r²SCAN run on CuSn2GaO4(100) surface in C2/m, no. 12, thickness t = 16.9 Å finished: electron affinity = 3.32 eV
r²SCAN+rVV10 run on Rh3NiB2(100) surface in C2/m, no. 12, thickness t = 16.4 Å finished: surface energy = 2.76 J/m2